DFT results

Crystal & Symmetry & System & Functional & Result \\
\hline
WMo3Se8 & P-6m2 & +4.5% shear strain between [0001] and [11-20] & GFN1-xTB (tight binding) & strain-induced change in total energy 0.896 meV per atom; shearing stress 0.301 GPa \\
In5N2As3 & C2 & -1.5% biaxial strain in the (001) plane, other dimensions held & LDA & strain-induced change in total energy 5.929 meV per atom; half-trace of the in-plane stress tensor (compression negative) -3.017 GPa \\